First-principles data

| compound | space group | system | functional | result |
|---|---|---|---|---|
| Ti6Sc3N8 | P-31m | - | r2SCAN | mean atomic volume 10.6 Å3/atom |
| Rh3Sc2Si2 | Ibam | - | r2SCAN | net magnetization 0.00 μ_B/atom |
| V3LaO9 | P21/m | - | r2SCAN | calculated density 4.19 g/cm³; E_compound − E_competing phases 15 meV/atom; cohesive energy of the solid 6.18 eV atom⁻¹ |
| SnCu2Cs2S4 | Fddd | - | r2SCAN+rVV10 | E_f -0.80 eV atom⁻¹ |
| Mo8PbBa23O48 | P1 | - | r2SCANh | net magnetization 0.00 μ_B/atom |
| alpha-MoTe2 | - | neutral Mo vacancy | r2SCAN+rVV10 | ΔM_tot per vacancy 4 Bohr magnetons |
| TaAlCl8 | C2/m | - | r2SCAN+rVV10 | bulk modulus B 11 GPa |
| PdSiTe2 | I-42d | - | r2SCAN | rigidity modulus 22 GPa; elastic modulus (E) 58 GPa |
| InTh5Te4 | P2/m | (001) surface | r2SCAN | r2SCAN molecular adsorption energy of CH4 -0.21 eV |
| BaLa2AlO4N | I4/mcm | - | r2SCAN | ε_elec from r2SCAN 4.94 |
| Fe5As4 | I4/m | transition: Curie | r2SCAN linear response, Monte Carlo | Curie point from linear-response theory 781 K |
| RuHf3Si3 | Cmcm | - | r2SCAN | net magnetization 0.00 μ_B/atom |
| Mg8TiMo15O32 | C2/m | - | r2SCAN+U | mean atomic volume 12.0 Å3/atom |
| Hf5TiC6 | C2/m | dilute O solute | r2SCAN | solution energy of O on the C site -5.52 eV; heat of solution of oxygen on the carbon sublattice at the solubility limit -0.23 eV; O_C defect relaxation volume ΔV_rel -0.4 Å3 |
| Sr8Bi2Te5 | I4/mmm | - | r2SCAN+rVV10 | net magnetization 0.00 μ_B/atom |
| BeNi2Si | P21 | - | r2SCAN, harmonic | lowest Γ-point optical phonon frequency (r2SCAN, negative if imaginary) 179 1/cm; highest optical phonon frequency at the Gamma point calculated with r2SCAN without LO/TO splitting 530 1/cm; lowest wavenumber of the cell-doubling phonons calculated with r2SCAN (negative if imaginary) 125 1/cm; r2SCAN most negative phonon frequency (0 if no imaginary modes) 0 1/cm; highest frequency in the r²SCAN phonon dispersion 546 1/cm; average phonon frequency (r2SCAN) 303 1/cm |
| Bi2AgO4 | P4/ncc | - | r2SCAN | mean atomic volume 16.9 Å3/atom |
| Mg2SbI | I-42d | - | HSE06 | theoretical energy band gap 2.29 eV |
| Ga3Hf4Y2N3 | Cmcm | - | r2SCAN | theoretical energy band gap 0.00 eV |
| PdP4F12 | I-43m | O on the F site | the study of a defect (r2SCAN+rVV10, along one configuration coordinate) | Huang-Rhys factor of the defect 12.8; acceptor emission bandwidth at RT 0.64 eV |
| Ni3Co10Si30(0001) surface | R-3m | - | the study of adsorption in HSE06+D4 (starting from r2SCAN's structures) | adsorption energy ΔE_H calculated with HSE06+D4 -0.41 eV; adsorption energy ΔE_S calculated with HSE06+D4 -0.30 eV; HSE06+D4 adsorption energy difference (H minus S) -0.11 eV |
| Co2SmP2(100) surface | P4/nmm | - | RPBE | ΔE_H (RPBE) -0.67 eV; ΔE_N (RPBE) 0.06 eV; hydrogen adsorption energy minus nitrogen adsorption energy calculated with the RPBE functional -0.73 eV |
| Re2CaO8(0001) surface | P-3m1 | - | r2SCAN | IP 9.24 eV |
| Al7Zn16Ag7Tl2Te32 | P-42m | - | HSE06 | mean atomic volume 30.6 Å3/atom |
| MgCo4ZnB4 | P2/c | - | r2SCAN | largest atomic magnetic moment 0.90 Bohr magnetons; μ_0M 0.00 T; magnitude of the spin polarisation of the Fermi-level density of states 0.00 %; lowest energy among non-FM spin configurations, referenced to FM -11 meV per magnetic atom |
| NaBaZrTaO6 | P4/nmm | - | HSE06 | theoretical minimum direct band gap 4.32 eV |
| Nb4Li3O8 | P-3m1 | - | r2SCAN | calculated density 5.66 g/cm³; E_compound − E_competing phases 73 meV/atom; cohesive energy of the solid 6.10 eV atom⁻¹; D(E_F) 0.20 per eV per atom |
| HoGaO3 | Ia-3 | - | r2SCAN | bulk modulus B 169 GPa |
| ZrSn2 | P6222 | (10-10) surface | r2SCAN | specific surface energy 1.17 J m⁻² |
| Pd5Lu3(113) surface | Cmcm | - | r2SCAN+rVV10 | specific surface energy 1.66 J m⁻² |
| AlGa2Fe6 | C2/m | H at an interstitial site | r2SCAN | H binding energy (one added atom) -0.32 eV; change in cell volume induced by one extra hydrogen atom 3.0 Å3; M_tot(host cell + one H atom) − M_tot(host cell) 0.05 Bohr magnetons; loss of net moment upon insertion of a single hydrogen atom -0.05 Bohr magnetons |
| Al2W | Immm | - | r2SCAN | E_f -0.05 eV atom⁻¹ |